Simulation summary

bare NiSi(010), in the setting Pnma, whose b is the shortest axis, tricarbonyl(trimethylenemethane)ruthenium adsorbed on a full inhibitor layer of (dimethylamino)trimethylsilane (bound by SiMe3(NMe2) → SiC5H14N* + ½ H2; 0.9 per nm²), 1.13 nm² cell by rev-vdW-DF2//r2SCAN+rVV10 (remark: not checked against measurements; the slab has a lower form) => molecular E<sub>ads</sub>, negative for exothermic adsorption -0.80 eV
monoclinic HfO<sub>2</sub>(001) after amination to coverages of 3.8 nm⁻² bridging NH<sub>2</sub> and 3.8 nm⁻² bridging OH, butanethiol adsorbed, supercell area of 1.06 nm² by ωB97M-V//r2SCAN+rVV10 (remark: not checked against measurements; the slab has a lower form) => molecular E<sub>ads</sub>, negative for exothermic adsorption -0.91 eV
amorphous SiO2 with 4.1 OH per nm², bis(cyclopentadienyl)dimethylhafnium adsorbed on a full inhibitor layer of (dimethylamino)trimethylsilane (bound by SiMe3(NMe2) + H* → SiC3H9* + C2H7N; 2.8 per nm²), 1.45 nm² cell by r2SCAN+rVV10 (remark: not checked against measurements; one patch of a glass that a learned potential made; the slab has a lower form) => molecular E<sub>ads</sub>, negative for exothermic adsorption -0.58 eV
amorphous Si<sub>3</sub>N<sub>4</sub> slab with NH<sub>2</sub> and NH densities of 4.3 and 4.3 nm⁻² bearing the N-MoO<sub>2</sub>Br* species left when MoO<sub>2</sub>Br<sub>2</sub> reacts with N-H* and gives off HBr, H2 adsorbed, supercell area of 1.16 nm² by r2SCAN+rVV10 (remark: not checked against measurements; one patch of a glass that a learned potential made; the precursor's own reaction is doubtful; the slab has a lower form) => molecular E<sub>ads</sub>, negative for exothermic adsorption -0.10 eV
clean (110) surface of molybdenum, MoCl5 adsorbed on a full inhibitor layer of ethanethiol (bound by EtSH → C2H5S* + ½ H2; 5.9 per nm²), less one molecule per cell,, supercell area of 1.54 nm² by optB88-vdW//r2SCAN+rVV10 (remark: not checked against measurements; the inhibitors move aside, over an unknown barrier) => molecular E<sub>ads</sub>, negative for exothermic adsorption -3.45 eV
clean (0001) surface of ruthenium, AlCl3 adsorbed on a full inhibitor layer of (dimethylamino)trimethylsilane (bound by SiMe3(NMe2) → SiC5H14N* + ½ H2; 1.9 per nm²), less one molecule per cell,, supercell area of 1.57 nm² by optB88-vdW//r2SCAN+rVV10 (remark: not checked against measurements) => molecular E<sub>ads</sub>, negative for exothermic adsorption -2.62 eV
clean (110) surface of tungsten, MoCl5 adsorbed on a full inhibitor layer of acetylacetone (enol) (bound by Hacac → C5H7O2* + ½ H2; 2.7 per nm²), supercell area of 1.48 nm² by r2SCAN+rVV10 (remark: not checked against measurements; the inhibitors move aside, over an unknown barrier) => molecular E<sub>ads</sub>, negative for exothermic adsorption -1.70 eV
AlN(0001) with a mixed 3:1 NH<sub>2</sub>:NH<sub>3</sub> termination, one group on every top Al atom, trichloro(cyclopentadienyl)hafnium adsorbed, supercell area of 1.00 nm² by HSE06-D3(BJ)//r2SCAN+rVV10 (remark: not checked against measurements; the polar slab has an unscreened field) => molecular E<sub>ads</sub>, negative for exothermic adsorption -0.74 eV
pristine TiN(100), MoO2Cl2 adsorbed on a full inhibitor layer of butylphosphonic acid (bound by BuPO3H2 → PC4H10O3* + ½ H2; 5.6 per nm²), supercell area of 1.78 nm² by r2SCAN+rVV10 (remark: not checked against measurements) => molecular E<sub>ads</sub>, negative for exothermic adsorption -0.52 eV
wurtzite CoO(0001) with 5.7 bridging OH per nm² (a model of native cobalt oxide), HfCl4 adsorbed, supercell area of 1.40 nm² by HSE06-D3(BJ)//r2SCAN+rVV10 (remark: not checked against measurements; includes a rearrangement of the surface) => molecular E<sub>ads</sub>, negative for exothermic adsorption -3.31 eV
amorphous MoO<sub>3</sub> surface bearing 4.1 OH groups per square nanometer, a model of the native oxide on Mo metal, butylphosphonic acid adsorbed, supercell area of 1.46 nm² by r2SCAN+rVV10 (remark: not checked against measurements; one patch of a glass that a learned potential made) => molecular E<sub>ads</sub>, negative for exothermic adsorption -1.81 eV
amorphous Al<sub>2</sub>O<sub>3</sub> with 7.2 OH per 100 Å² of surface, WCl5 adsorbed on a full inhibitor layer of acetylacetone (enol) (bound by Hacac + OH* → C5H7O2* + H2O; 3.6 per nm²), less one molecule per cell,, supercell area of 1.11 nm² by optB88-vdW//r2SCAN+rVV10 (remark: not checked against measurements; one patch of a glass that a learned potential made; the slab has a lower form) => molecular E<sub>ads</sub>, negative for exothermic adsorption -1.28 eV
Cu<sub>2</sub>O(100) model of the Cu native oxide, with 5.6 bridging OH sites per nm², H2O adsorbed on a full inhibitor layer of butanethiol (bound by BuSH + OH* → C4H9S* + H2O; 5.6 per nm²), supercell area of 1.43 nm² by r2SCAN+rVV10 (remark: this method missed its lab check on layers' densities and losses) => molecular E<sub>ads</sub>, negative for exothermic adsorption -0.15 eV
bare Co(0001), tricarbonyl(trimethylenemethane)ruthenium adsorbed on a full inhibitor layer of acetylacetone (enol) (bound by Hacac → C5H7O2* + ½ H2; 2.7 per nm²), less one molecule per cell,, 1.47 nm² cell by rev-vdW-DF2//r2SCAN+rVV10 (remark: not checked against measurements; the inhibitors move aside, over an unknown barrier) => molecular E<sub>ads</sub>, negative for exothermic adsorption -2.09 eV
bare Cu(111), bis(cyclopentadienyl)ruthenium adsorbed on a full inhibitor layer of butylphosphonic acid (bound by BuPO3H2 → PC4H10O3* + ½ H2; 5.4 per nm²), 1.48 nm² cell by rev-vdW-DF2//r2SCAN+rVV10 (remark: not checked against measurements) => molecular E<sub>ads</sub>, negative for exothermic adsorption -0.39 eV
bare Ge(100) slab with buckled Ge–Ge dimers in p(2×2) periodicity, B2H6 adsorbed, supercell area of 1.28 nm² by rev-vdW-DF2//r2SCAN+rVV10 (remark: this method missed its lab check on desorption) => molecular E<sub>ads</sub>, negative for exothermic adsorption -0.32 eV